Computed values

Y3As2 in #166 was studied in PET-OMat-S (machine-learned potential), where its volume equals 27.9 Å³ per atom.